Calculated properties

Na2TiF6 (P-31m) by rMS-RPBEl → calculated largest energy gap near the Fermi level 5.414 eV, calculated HOMO-LUMO gap 5.414 eV